{"compound": "As2 Sc5", "space_group": "C2/c", "method": "r2SCAN meta-GGA", "nearest-neighbour Sc–As distance [Å]": 2.68}